| Crystal | System | Functional | Remark | Density of states at the Fermi level in cation plane 1 [per eV per cation] | Density of states at the Fermi level in cation plane 2 [per eV per cation] | Density of states at the Fermi level in cation plane 3 [per eV per cation] | Density of states at the Fermi level in cation plane 4 [per eV per cation] | Density of states at the Fermi level in cation plane 5 [per eV per cation] | Density of states at the Fermi level in cation plane 6 [per eV per cation] |
|---|---|---|---|---|---|---|---|---|---|
| shorted MFM stack of CoAl(110)/o-ZrO2(001) (Pca21)/CoAl(110) | 8 cation planes thick, CsCl-type CoAl strained to fit the film, abrupt single-domain model, polarization counted from cubic fluorite, polarized from bottom to top, with one O moved from the film's outermost layer into the electrode at the bottom interface, one per 80 Å², neutral cell, planes counted from the interface that the polarization points away from | r²SCAN+rVV10 | not checked against measurements; the electrode is strained by up to 6.5% | 0.052 | 0.0032 | 0.00018 | 1.5e-05 | 2.6e-05 | 0.00038 |